MS2 gives NbS (P-6m2) a density of states within about 0.2 eV of the Fermi level of 0.632 states/eV per atom and a mean Fermi velocity of 5.760 10⁵ m/s.